Computed values

Ru(CH3CH(CH2)CH3)F4 adsorbed on Al-terminated RuAl(100)
functional: rev-vdW-DF2
shortest bond from adsorbate Ru to surface Al: 2.73 Å
shortest bond from adsorbate F to surface Al: 1.78 Å
Ru-C bond length within the adsorbate: 2.08 Å
longest C-C bond length within the adsorbate: 1.54 Å
longest Ru-F bond length within the adsorbate: 2.14 Å